First-principles data

formula, case, functional, remark, result
P-for-Ta substitution in amorphous Ta50C25N25, mean over sites, r2SCAN, not checked against measurements; a learned potential made the glass; sites were chosen for an easy hop of the host's atom, energy barrier for hopping into an adjacent Ta vacancy 1.10 eV
K on Ta's site in amorphous Ru37Ta37N26, mean over sites, r2SCAN, not checked against measurements; a learned potential made the glass; only 1 site gave a value; sites were chosen for an easy hop of the host's atom, "energy barrier for hopping into an adjacent Ta vacancy 0.31 eV; vacancy-mechanism activation energy referenced to Ta self-diffusion, ΔEm − Eb with Eb positive for attraction -1.22 eV"